Crystal, Space group, Theory, Result
D019 Co3Mo, P63/mmc, PBEsol+DMFT, calculated bandgap 0.0 eV
AuScBrI3, P1, rVV10, calculated bandgap 1.6 eV
Al2SnO5, Pnnm, hybrid DFT (HSE06), calculated bandgap 4.4 eV
CdZn6S7, R3m, PET-OMat-S+D3(BJ) (machine-learned potential), G_VRH 29.98 GPa; isotropic Young's modulus in the Voigt–Reuss–Hill (VRH) scheme 79.05 GPa; elastic stiffness constant C11 119.7 GPa; elastic stiffness constant C12 50.19 GPa; elastic stiffness constant C13 44.30 GPa; elastic stiffness constant C33 135.8 GPa